Simulation summary

NiSi (space group No. 62), Ti interstitial migration, axes b < a < c
functional: r2SCAN meta-GGA
remark: not checked against measurements
migration barrier E_m (∥ [010]): 2.29 eV
migration barrier within the (001) plane: 2.37 eV
barrier to long-range 3D migration: 2.41 eV
formation energy of the highest transition state for Ti migration, referenced to bulk Ti: 4.10 eV
energy cost of the true interstitial over the most stable form, where it replaces a host atom on its site: 1.33 eV
E_m for the direct interstitial mechanism, solute never residing on a host site: 0.96 eV

a-Al2O3 with an OH site density of 7.2 sites/nm², reaction O-H* + AlMe3 → O-AlMe2* + CH4 (AlMe3 = trimethylaluminium) at a full inhibitor layer of bis(dimethylamino)dimethylsilane (bound by SiMe2(NMe2)2 + H* → SiC4H12N* + C2H7N; 1.8 per nm²), 1.11 nm² cell
functional: r²SCAN+rVV10
remark: one patch of a glass that a learned potential made; the slab has a lower form
length of the reacting H–C bond in the transition-state structure: 1.58 Å
length of the reacting Al–O bond in the transition-state structure: 1.87 Å
length of the reacting O–H bond in the transition-state structure: 1.09 Å
length of the reacting Al–C bond in the transition-state structure: 2.23 Å

pristine TiN(100), C atom (bonded to H and 2 C; one of 3 alike) of intact adsorbed (benzene)(1,3-cyclohexadiene)ruthenium, coverage 0.86 per nm²
functional: r²SCAN on r²SCAN+rVV10 geometries
remark: partly dissociated, with a bond stretched by over 18%
Bader charge on C in the ground state: -0.10 e
net Bader charge of the core-ionized carbon atom, core-hole charge included: -1.26 e
core-hole-induced increase in the adsorbate's Bader electron count (overestimates CT): 0.96
max–min spread in initial-state C 1s chemical shifts among like atoms: 0.35 eV

bare W(110), reaction Hf(OiPr)4 → Hf(OiPr)3* + OiPr* (Hf(OiPr)4 = tetraisopropoxohafnium) at a full inhibitor layer of acetic acid (bound by AcOH → C2H3O2* + ½ H2; 7.4 per nm²), less one molecule per cell,, 1.48 nm² cell, gas at 10 Pa
functional: transition-state theory on optB88-vdW//r²SCAN+rVV10
remark: not checked against measurements; a higher saddle may lie on the way; the inhibitors move aside, over an unknown barrier; with estimated vibrations
log10 of the forward rate constant from the adsorbed state (s⁻¹) at 250 °C: -25.8

the gas-phase reaction GaH3 + H2S → GaH2(SH) + H2
functional: ωB97M-V//PBE0-D3(BJ)
remark: not checked against measurements; the barrier from the reactants' complex may be much higher
enthalpy of activation at 298 K (one step, relative to separated reactants): 38.0 kJ/mol
Gibbs free energy of activation at 298 K and 1 bar (one step, relative to separated reactants): 77 kJ/mol
Gibbs free energy of activation at 500 K and 1 bar (one step, relative to separated reactants): 103 kJ/mol
Gibbs free energy of activation at 700 K and 1 bar (one step, relative to separated reactants): 128 kJ/mol

H-passivated Ge(100)-2×1 surface with H–Ge–Ge–H dimers, ordered monolayer of the alkyne C14H26 (Ge-H* + R-C≡CH → Ge-CH=CHR*, R = dodecyl), 3.13 molecules per nm², 1 per cell
functional: rev-vdW-DF2
number of gauche dihedrals in the tail chains: 0 per cell
mean number of adsorbate–substrate bonds: 1 per molecule
C_ads–Ge_surf bond distance: 1.96 Å

GaN (space group No. 186), Be substituting for Ga at the I2 intrinsic stacking fault on (0001), charge -1
functional: HSE06 on r²SCAN geometries
remark: not checked against measurements
dopant segregation energy at the site closest to the fault plane, taken from the side of the polar fault with the lower dopant energy, negative values meaning segregation is favored: 0.097 eV
dopant segregation energy at the most favorable site near the fault, taken from the side of the polar fault with the lower dopant energy, negative values meaning segregation is favored: 0.007 eV

gas-phase dissociation Ta(CH2Ph)Cl4 → TaCl4 + CH2Ph
functional: r²SCAN-D4//ωB97X-D3(BJ)
remark: not checked against measurements
BDE(0 K): 1.89 eV

amorphous oxide with a metal composition of In:Ga:Zn = 2:2:1, Zn atom (bonded to 4 O; 3.61 Å from the defect) at interstitial H (charge -1; as a hydroxyl; nearest metals Ga at 2.3 Å, In at 2.4 Å, In at 2.4 Å, Zn at 2.5 Å and Ga at 2.5 Å)
functional: LAK on r²SCAN geometries
remark: such values missed their lab check; a learned potential made the glass; it may ionize in a larger cell; metals trap two of the electrons, and in HSE06 such forms are almost never as stable as charge +1
⁶⁷Zn quadrupole coupling C_Q (eQV_zz/h): 12.3 MHz

a-SiO2 with an OH site density of 4.1 sites/nm², MoO2Cl2 adsorbed on a full inhibitor layer of aniline (bound by aniline + OH* → C6H6N* + H2O; 3.4 per nm²), less one molecule per cell,, 1.45 nm² cell
functional: rev-vdW-DF2//r²SCAN+rVV10
remark: not checked against measurements; one patch of a glass that a learned potential made; the slab has a lower form
energy of molecular adsorption, with negative values meaning bound: -0.58 eV

Ru(tmm)(CO)2 adsorbed on Ru(0001), tmm: trimethylenemethane
functional: rev-vdW-DF2
shortest adsorbate-surface Ru-Ru bond length: 2.40 Å
d_min(C–Ru), adsorbate C to surface Ru: 2.01 Å
d_min(H–Ru), adsorbate H to surface Ru: 2.00 Å
longest Ru-C bond length in the adsorbate: 2.19 Å
longest C-C bond length in the adsorbate: 1.50 Å
d(C–H) in the adsorbate: 1.15 Å

the gas-phase ion-pair formation e⁻ + SnF2(OH)2 → SnF(OH)2⁺ + F⁻ + e⁻
functional: r²SCAN-D4//ωB97X-D3(BJ)
remark: not checked against measurements
thermodynamic threshold energy at 0 K: 10.10 eV

B2 ScCu (space group Pm-3m), averaged over orientations, single crystal with fully diffuse surfaces
functional: PBEsol + a Boltzmann size-effect model
remark: not checked against measurements; its bulk resistivity comes from a calculation that missed its lab check
thin-film resistivity at 295 K and 5 nm thickness: 30.8 μΩ-cm
thin-film resistivity at 295 K and 10 nm thickness: 25.7 μΩ-cm
thin-film resistivity at 295 K and 20 nm thickness: 23.3 μΩ-cm
thin-film resistivity at 295 K and 50 nm thickness: 22.0 μΩ-cm

gaseous InH2Et, name: ethyldihydridoindium
functional: ωB97M-V//ωB97X-D3(BJ)
In 5p character of the added electron's orbital in the geometry-optimised anion: 71 %
In 5s character of the added electron's orbital in the geometry-optimised anion: 13 %
H 1s character of the added electron's orbital in the geometry-optimised anion: 7 %
RMS radius of the excess-electron orbital in the relaxed anion: 2.3 Å

tellurium-doped tetragonal-phase Hf0.5Zr0.5O2 (P42/nmc), doping level 3.12% of cation sites, stress-free, one quasi-random Zr16Hf15TeO64 cell
functional: HSE06 on r²SCAN+rVV10 geometries
remark: not checked against measurements
calculated band-gap energy (counting any defect levels): 4.8 eV

nitrided SiO2 on the polar faces of 4H-SiC, C atom (bonded to 1 C at 1.67 Å and 4 Si at 1.78 to 1.89 Å; 1.7 Å from the defect's centre; 1.7 Å into the 4H-SiC from the interface at the Si face (0001) of 4H-SiC) at a C dangling bond (backed by three Si, a C adatom over a second-layer C) (charge +1; at the interface at the Si face (0001) of 4H-SiC) in a stack
functional: HSE06 ΔSCF
remark: atoms' shifts narrowly missed their lab check; one small model of the interface
C 1s XPS chemical shift from the mean binding energy in the defect-free 4H-SiC interior: 0.91 eV

clean Si(001)-(2×1) surface, band of the umbrella of CH3 bonded to Si (one mode per cell) at the reacting site after the step SiH3CH3(g) → SiH2CH3* + H* (at neighbouring atoms of two dimers in one row (bare Ge and bare Ge)), 2.4 nm² cell
functional: DFT (PBEsol)
remark: the product may have lower forms
harmonic wavenumber: 1204 cm⁻¹

amorphous InGaZnO4 of low density (5.24 g/cm³), Zn atom (bonded to 3 O; to 4 O without the defect; 2.25 Å from the defect) at an O vacancy (charge +2; the missing O was bonded to 1 In, 1 Ga and 1 Zn; nearest metals Zn at 2.2 Å, Ga at 3.0 Å, Zn at 3.4 Å, In at 3.4 Å and Zn at 3.4 Å)
functional: r2SCAN meta-GGA
remark: such values missed their lab check; a learned potential made the glass; the structure isn't a minimum in HSE06; includes a lasting rearrangement of the glass
⁶⁷Zn quadrupole coupling C_Q (eQV_zz/h): 54.6 MHz
asymmetry parameter η of the electric field gradient tensor: 0.44

Al-doped rutile TiO2 with 2 Al replacing Ti and 1 O vacancy per 16 formula units, lowest arrangement found, (101) film strained 50% of the way to the lattice of SnO2, space group P1, the ideal rutile cell's axes
functional: DFT (PBEsol)
remark: not checked against measurements; the rutile cell can't hold a distortion that may lower it; for one orientation of the dopants
lattice constant a: 4.661 Å
unit cell parameter b: 4.675 Å
unit-cell edge length c: 2.920 Å
cell volume per formula unit: 31.79 Å³
largest deviation of α, β or γ from 90°: 2.2 deg

C (space group Fd-3m), O on C's site, charge +2
functional: r2SCAN meta-GGA
radial distance R of the 4 nearest C atoms from O: 1.67 Å
radial force constant k_r between O and each of its 4 nearest C neighbours: -6.7 eV/Å²

nitrogen incorporated in place of oxygen in an amorphous oxide of In, Ga and Zn in the atomic ratio 2:3:1, Fermi level at the conduction band minimum, against ½N2 and ½O2
functional: HISS
remark: a learned potential made the glass; not checked against measurements, and a related check on crystals missed
SD of E_form over sites (charge state +1): 0.52 eV
SD of E_form over sites (charge state -1): 0.21 eV

AlN (space group No. 186), primary knock-on nitrogen atom, wurtzite structure, bonded to 4 Al, 192-atom cell at 0 K, kicked about 3° off [0001], 69° from pointing at a bonded neighbour, on a line that passes 0.2 Å from the Al atom 3.1 Å ahead, one trajectory after a recoil of 74 eV
functional: PBEsol on r²SCAN geometries
remark: not checked against measurements
excess energy of the relaxed damaged cell over the undamaged cell: 8.81 eV

amorphous In-Ga-Zn oxide (In:Ga:Zn = 5:1:3), O atom (bonded to 3 In and 1 Zn; 3.78 Å from the defect) at interstitial H (charge -1; as H on metal; nearest metals In at 1.8 Å, In at 2.1 Å, Zn at 2.3 Å, In at 3.2 Å and In at 3.3 Å)
functional: r2SCAN meta-GGA
remark: not checked against measurements; a learned potential made the glass; usually not the lowest form at this charge; includes a lasting rearrangement of the glass; without the cell's charged background, about 0.2 eV higher per unit of positive charge; with the core hole its sign may differ
O 1s BE shift (initial state only) vs. mean O BE of the defect-free film: -0.46 eV
ΔE_B(O 1s, initial state) with respect to the same site in the defect-free cell: 0.05 eV

F-covered bixbyite In2O3(111) with 3.4 F atoms per nm², reaction In* + 3 F* + C2H6(g) → In vacancy + InF2(C2H5)(g) + HF(g) at a top In atom (originally bonded to 3 O and 3 F), 1.78 nm² cell
functional: RPBE//r²SCAN+rVV10
remark: r2SCAN+rVV10 missed its lab check on which materials etch
ΔE_rxn per atom removed (overall reaction): 4.32 eV

surface reaction Rh(CH3)(PF3)2(ads) + H(ads) → Rh(PF3)2(ads) + CH4(ads) on Al/Rh-terminated RhAl(110)
functional: harmonic transition-state theory on optB88-vdW//rev-vdW-DF2
remark: the same calculation in rev-vdW-DF2 missed its lab check on barriers
log10 of the forward reaction rate per site in s⁻¹ at unit coverages and 200 °C: 8.4
log10 of the forward reaction rate per site in s⁻¹ at unit coverages and 300 °C: 9.2
log10 of the forward reaction rate per site in s⁻¹ at unit coverages and 400 °C: 9.9
log10(k_rev/s⁻¹) at 300 °C, per site at unit coverages: -0.3

[CrO4]2- in aqueous media, tetrahedral, singlet
functional: B3LYP-D4/C-PCM with no outer waters
chromium–oxo bond distance: 1.643 Å

clean GaAs(001)-β2(2×4), reaction H2S(g) → SH* + H* (dissociative adsorption) at the two atoms of one dimer (bare As and bare As), the dimer is a top one, 2.55 nm² cell
functional: transition-state theory on r²SCAN+rVV10
remark: this method missed its lab check on barriers; the saddle may be that of another motion
log rate (base 10, s⁻¹ per free site) with the gas at 1 Torr as the initial state, at 400 °C: -2.5
log rate (base 10, s⁻¹ per free site) with the gas at 1 Torr as the initial state, at 550 °C: -1.6
log rate (base 10, s⁻¹ per free site) with the gas at 1 Torr as the initial state, at 700 °C: -1.0
lg(k/s⁻¹), intermediate → TS, at 400 °C: 0.3
lg(k/s⁻¹), intermediate → TS, at 550 °C: 2.5
lg(k/s⁻¹), intermediate → TS, at 700 °C: 4.0

β-N4Si3 (space group No. 176), substitutional Pt on the Si site, net spin 0 μB at charge -2 and 1 μB at charge -3
functional: HISS
remark: the spin is unsure; such values missed their lab check
vertical emission energy for recombination of a conduction band electron with the defect in charge state -2: 1.18 eV
vertical defect-to-conduction-band transition energy, initial charge -3: 3.63 eV
E_em^vert (h⁺ capture, initial q = -3): 3.00 eV
vertical optical ionization energy, hole to the valence band, initial charge state -2: 5.44 eV

Ga vacancy near the interface of Al2O3 on GaN(0001), 1.6 Å into the GaN from interface 2, the N face, (000-1), of GaN against Al2O3, at a site bonded to 4 N
functional: HSE06 hybrid DFT
remark: one site in one model; this method missed its lab check
energy of the -1/-2 transition level relative to the valence-band edge of GaN: 1.98 eV
E_c − E(-1/-2), GaN: 1.23 eV
(-1/-2) charge transition level above the VBM of amorphous Al2O3: 3.44 eV
(-1/-2) charge transition level below the CBM of amorphous Al2O3: 2.00 eV

amorphous oxide with a metal composition of In:Ga:Zn = 10:1:1, In atom (bonded to 5 O; 3.93 Å from the defect) at interstitial H (charge -1; as a hydroxyl; nearest metals Zn at 2.5 Å, In at 2.6 Å, In at 2.6 Å, In at 3.0 Å and In at 3.3 Å)
functional: HSE06 on r²SCAN geometries
remark: such values missed their lab check, which had only other elements; a learned potential made the glass; it may ionize in a larger cell; metals trap two of the electrons, and in HSE06 such forms are almost never as stable as charge +1
nuclear quadrupole interaction constant C_Q(¹¹⁵In): 152 MHz

decomposition of surface-bound CCN to C2* and N* on Ru/Si-terminated CsCl-type RuSi (110)
functional: RPBE//rev-vdW-DF2
remark: a much lower path may exist
activation barrier relative to the adsorbed reactant: 2.49 eV

removal of one chlorine atom from an isolated SeCl(NCO) molecule to leave Se(NCO)
functional: CCSD(T)//ωB97X-D3(BJ)
remark: not checked against measurements
BDE(0 K): 2.46 eV